Computed values

formula	space group	system	theory	remark	result	experimental value
NaICl2	P63/mmc	(11-20) surface, 10.9 Å film	r2SCAN	-	EA 4.3 eV	-
tetragonal La2IrPt3Si4	P-4m2	neutral La antisite on the Pt site (LaPt) (4-fold site), 40-atom supercell, elemental reference states	r2SCAN-L	doubtful: it includes the strain energy of another functional's geometry	E_form 3.4 eV	-
monoclinic MnFe2Ni2	C2/m	-	N12	doubtful	net magnetic moment μ 0.6 μB per atom	-
monoclinic BeSnPBi	Cc	-	HSE06	-	calculated electronic band gap 0.4 eV	-
monoclinic Cd4S3Te	Pm	substitutional Tl on the Cd site (TlCd) (site 2 of 4), site fraction 1/16	r2SCAN	-	substitution energy 1.4 eV	-
La3Pd2CuIn3	P-62m	(10-10) surface, 19.7 Å film	r2SCAN	-	E_surf 1.1 J/m²	-
orthorhombic Ba3CaTeSe3	Amm2	-	PET-MAD-S 1.6 (machine-learned potential)	-	V/N 35 A^3/atom	-
monoclinic Ba3NF3	P21/m	substitutional P on the N site (PN), site fraction 1/4	HSE06	-	calculated largest E_g near the Fermi energy 2.239 eV; calculated occupied-unoccupied gap 2.239 eV	-
trigonal Ti2CrN3	P-3m1	neutral missing Cr atom (VCr), 48-atom host supercell	r2SCAN	-	average DOS within approximately ±0.4 eV of the Fermi level 0.301 states/eV per atom; spin polarization P close to the Fermi level -28.66 %; total magnetic moment per cell 16.09 μ_B; largest local magnetic moment (spin contribution) 2.415 μ_B	-
monoclinic Mo3Ge4Si2	C2/m	substitutional Ga on the Ge site (GaGe) (next to 3 Ge, 5 Mo and 2 Si), site fraction 1/12	HSE06	-	average DOS within approximately ±0.4 eV of the Fermi level 0.189 states/eV per atom	-
RuRh	P-3m1	Pt substituting for Rh (next to 12 Rh), 6.25% Pt	r2SCAN	-	average DOS within approximately ±0.4 eV of the Fermi level 1.171 states/eV per atom	-
Ta2WMo6	-	film, in (100) orientation,, thickness ≈ 12 Å, indices referred to the ordered cell, Ti substituted for the outermost Mo	HSE06	-	work function 3.7 eV	-
Nb5Co4Ru2Pt	Imm2	-	PBEsol	-	average DOS within approximately ±0.4 eV of the Fermi level 0.981 states/eV per atom; Voigt–Reuss–Hill shear modulus 45.59 GPa; VRH Young's modulus 128.7 GPa; ν_VRH 0.411; longitudinal wave velocity of the polycrystalline aggregate 5.307 km s⁻¹; shear sound speed (polycrystalline) 2.061 km s⁻¹	-
Ti2Ni3	C2/m	-	r2SCAN	-	V/N 13 A^3/atom	-
monoclinic KNO2	P21/c	-	SevenNet-l3i5 (machine-learned potential)	-	formation enthalpy -1.0 eV atom⁻¹	KNO2 (orthorhombic): formation enthalpy = -369.82 kJ/mol (298.15 K)
orthorhombic In3PAs2(100)	Imm2	4.3-Å-thick slab	r2SCAN	-	average nearest-neighbor distance 2.533 angstrom; film thickness measured between the outermost atomic centers 2.778 angstrom; shortest interatomic contact 2.488 angstrom	-
rhombohedral PbHfO3(11-20)	R-3	11.0-Å-thick slab	r2SCAN	-	E_vac − E_VBM 6.3 eV	-
orthorhombic KLiCu2Cl4	I222	-	r2SCAN	-	average electron effective mass 0.66 m0	-
orthorhombic Rb2SbF5(001)	Cmcm	6.8-Å-thick slab	r2SCAN	-	E_surf 0.3 J/m²	-
tetragonal Ca2La2Ru	P4/mmm	neutral missing Ca atom (VCa) (12-fold site), 30-atom host supercell	WC	-	average DOS within approximately ±0.4 eV of the Fermi level 0.979 states/eV per atom	-
orthorhombic ScIrGa(001)	Pnma	7.5-Å-thick slab	r2SCAN	-	calculated electronic band gap 0.0 eV	-
monoclinic PtCu2Ag3	Cm	-	PBEsol	-	calculated electronic band gap 0.0 eV	-
trigonal Y2RhGa6	P-3	neutral Rh antisite on the Y site (RhY), 27-atom supercell, elemental reference states	optB88-vdW	doubtful: it includes the strain energy of another functional's geometry	E_form 1.8 eV	-
hexagonal Hf5Ge3	P63/mcm	substitutional Sc on the Hf site (ScHf) (8-fold site), site fraction 1/20	PBEsol	-	average DOS within approximately ±0.4 eV of the Fermi level 0.505 states/eV per atom	-